{"formula": "Cl on O's site in amorphous In-Zn oxide (In:Zn = 1:3)", "xc": "r²SCAN", "remark": "a learned potential made the glass; not checked against measurements; a lower hop is often missed; one hop doesn't show how mobile it is", "standard deviation over sites of the lowest single-hop barrier (charge +1, Cl moves to another place) [eV]": 0.83}